Relaxed structures from a DFT study of these cases:
- Zr in place of one Ru atom in the top plane of the Al/Ru-terminated RuAl(110) surface
- Zr in place of one Ru atom 2.1 Å below the Al/Ru-terminated RuAl(110) surface
- Zr in place of one Ru atom 4.2 Å below the Al/Ru-terminated RuAl(110) surface

They can include metastable forms, forms that only their symmetry keeps from distorting, and reference structures, such as a clean host or a free molecule. Many lattices were held, and may come from another functional. Learned potentials proposed many of the starting structures, and made any amorphous part.

A slab (36 Al, 35 Ru and 1 Zr atoms), relaxed in rev-vdW-DF2 with the first 24 atoms held:
72
Lattice="8.9748 0 0 -2.9916 8.4615 0 0 0 24.1" pbc="T T F"
Ru 4.487 0 5.5
Al 1.994 0.705 5.5
Ru -0.499 1.41 5.5
Al 5.983 2.115 5.5
Ru 3.49 2.821 5.5
Al 0.997 3.526 5.5
Ru -1.496 4.231 5.5
Al 4.986 4.936 5.5
Ru 2.493 5.641 5.5
Al 0 6.346 5.5
Ru -2.493 7.051 5.5
Al 3.989 7.756 5.5
Al 0 0 7.615
Ru 6.482 0.705 7.615
Al 3.989 1.41 7.615
Ru 1.496 2.115 7.615
Al -0.997 2.821 7.615
Ru 5.485 3.526 7.615
Al 2.992 4.231 7.615
Ru 0.499 4.936 7.615
Al -1.994 5.641 7.615
Ru 4.487 6.346 7.615
Al 1.994 7.051 7.615
Ru -0.499 7.756 7.615
Al 1.995 0.705 9.676
Ru -0.5 1.419 9.728
Al 5.98 2.117 9.715
Ru 3.489 2.828 9.724
Al 0.996 3.539 9.71
Ru 7.476 4.226 9.731
Al 4.986 4.936 9.705
Ru 2.496 5.646 9.731
Al 0.001 6.333 9.71
Ru -2.491 7.044 9.724
Al 3.993 7.755 9.715
Ru 1.498 8.453 9.728
Ru 6.482 0.705 11.819
Al 4.003 1.426 11.841
Ru 1.499 2.087 11.782
Ru 5.481 3.546 11.829
Ru 0.499 4.936 11.842
Ru 4.493 6.325 11.829
Ru -0.501 7.783 11.782
Al 5.97 8.444 11.841
Al 7.968 2.837 11.868
Al 2.98 4.237 11.868
Al -1.982 5.634 11.868
Al 2.005 7.035 11.868
Al 1.032 3.419 13.818
Al -0.033 6.451 13.82
Ru 4.488 0.016 13.934
Al 1.996 0.705 13.925
Ru 8.477 1.394 13.934
Al 5.995 2.128 13.913
Al 3.978 7.743 13.912
Ru 3.499 2.822 13.955
Al 4.987 4.936 13.97
Ru 6.475 7.049 13.954
Ru -1.386 4.275 14.134
Ru 2.386 5.594 14.132
Ru 6.483 0.703 16.038
Ru 1.488 2.221 16.043
Ru -0.488 7.651 16.044
Al 0.01 0 16.068
Al 3.983 1.41 16.069
Al 7.966 2.599 16.097
Ru 5.601 3.473 16.059
Al 3.243 4.123 16.135
Zr 0.502 4.932 16.147
Al 6.735 5.749 16.134
Ru 4.376 6.399 16.059
Al 2.008 7.268 16.096

A slab (36 Al, 35 Ru and 1 Zr atoms), relaxed in rev-vdW-DF2 with the first 24 atoms held:
72
Lattice="8.9748 0 0 -2.9916 8.4615 0 0 0 24.1" pbc="T T F"
Ru 4.487 0 5.5
Al 1.994 0.705 5.5
Ru -0.499 1.41 5.5
Al 5.983 2.115 5.5
Ru 3.49 2.821 5.5
Al 0.997 3.526 5.5
Ru -1.496 4.231 5.5
Al 4.986 4.936 5.5
Ru 2.493 5.641 5.5
Al 0 6.346 5.5
Ru -2.493 7.051 5.5
Al 3.989 7.756 5.5
Al 0 0 7.615
Ru 6.482 0.705 7.615
Al 3.989 1.41 7.615
Ru 1.496 2.115 7.615
Al -0.997 2.821 7.615
Ru 5.485 3.526 7.615
Al 2.992 4.231 7.615
Ru 0.499 4.936 7.615
Al -1.994 5.641 7.615
Ru 4.487 6.346 7.615
Al 1.994 7.051 7.615
Ru -0.499 7.756 7.615
Ru 4.481 0.022 9.711
Al 1.984 0.698 9.716
Ru -0.499 1.41 9.716
Al 5.994 2.122 9.716
Ru 3.496 2.798 9.711
Al 0.998 3.531 9.721
Ru -1.496 4.238 9.716
Al 4.979 4.936 9.721
Ru 2.493 5.641 9.718
Al 0.007 6.346 9.721
Ru 6.482 7.044 9.716
Al 3.988 7.751 9.721
Al 8.972 -0.001 11.826
Ru 6.477 0.711 11.83
Ru 1.501 2.109 11.829
Al -0.994 2.821 11.826
Ru 5.486 3.522 11.834
Al 3.011 4.175 11.765
Al -1.994 5.641 11.842
Al 1.975 7.107 11.765
Ru -0.499 7.759 11.834
Al 3.989 1.41 11.9
Ru 0.54 4.952 11.892
Ru 4.447 6.33 11.891
Al 2.006 0.699 13.942
Ru -0.498 1.41 13.946
Al 5.972 2.121 13.941
Al 0.94 3.38 13.944
Al 5.162 4.869 13.949
Al -0.175 6.412 13.949
Al 4.047 7.901 13.944
Ru 3.454 2.937 14.002
Ru -1.433 4.22 13.953
Ru 6.42 7.061 13.953
Ru 1.532 8.344 14.002
Zr 2.493 5.641 14.247
Ru 0.674 5.008 15.983
Ru 4.313 6.274 15.983
Ru 6.492 0.766 16.062
Al 3.989 1.41 16.115
Ru 1.487 2.053 16.063
Al -0.942 2.862 16.08
Ru 5.523 3.508 16.074
Al -1.994 5.641 16.052
Ru -0.536 7.774 16.074
Al 5.928 8.419 16.08
Al 3.06 3.987 16.504
Al 1.926 7.295 16.504

A slab (36 Al, 35 Ru and 1 Zr atoms), relaxed in rev-vdW-DF2 with the first 24 atoms held:
72
Lattice="8.9748 0 0 -2.9916 8.4615 0 0 0 24.1" pbc="T T F"
Ru 4.487 0 5.5
Al 1.994 0.705 5.5
Ru -0.499 1.41 5.5
Al 5.983 2.115 5.5
Ru 3.49 2.821 5.5
Al 0.997 3.526 5.5
Ru -1.496 4.231 5.5
Al 4.986 4.936 5.5
Ru 2.493 5.641 5.5
Al 0 6.346 5.5
Ru -2.493 7.051 5.5
Al 3.989 7.756 5.5
Al 0 0 7.615
Ru 6.482 0.705 7.615
Al 3.989 1.41 7.615
Ru 1.496 2.115 7.615
Al -0.997 2.821 7.615
Ru 5.485 3.526 7.615
Al 2.992 4.231 7.615
Ru 0.499 4.936 7.615
Al -1.994 5.641 7.615
Ru 4.487 6.346 7.615
Al 1.994 7.051 7.615
Ru -0.499 7.756 7.615
Al 5.956 2.197 9.608
Al 4.017 7.675 9.608
Al 1.995 0.705 9.728
Ru 3.485 2.828 9.73
Al 0.989 3.521 9.717
Ru -1.498 4.242 9.73
Ru 2.496 5.629 9.729
Al 0.009 6.35 9.717
Ru -2.487 7.043 9.73
Ru 4.555 0.026 9.809
Ru 8.41 1.384 9.809
Al 4.987 4.936 9.757
Zr 6.483 0.704 11.943
Al 3.799 1.474 11.864
Ru 1.443 2.135 11.861
Al -0.928 2.976 11.866
Ru 5.523 3.403 11.886
Al 3.005 4.231 11.869
Ru 0.5 4.936 11.869
Al 6.969 5.64 11.87
Ru 4.451 6.469 11.885
Al 1.926 6.896 11.866
Ru -0.445 7.737 11.861
Al -2.8 8.398 11.863
Ru 4.605 0.046 13.895
Ru 8.363 1.364 13.896
Al 1.996 0.705 13.979
Ru 3.479 2.829 13.992
Al 0.982 3.497 14.001
Ru -1.489 4.253 13.996
Al 4.988 4.936 14.009
Ru 2.491 5.619 13.996
Al 0.02 6.375 14.001
Ru -2.478 7.043 13.992
Al 5.941 2.258 14.2
Al 4.036 7.613 14.2
Ru 6.485 0.705 16.133
Al 4 1.426 16.105
Ru 1.494 2.085 16.093
Al -0.988 2.819 16.108
Al 2.958 4.2 16.118
Ru 0.501 4.936 16.085
Al -1.957 5.672 16.118
Al 1.99 7.054 16.108
Ru -0.492 7.788 16.092
Al 5.977 8.446 16.105
Ru 5.481 3.591 16.196
Ru 4.495 6.281 16.196
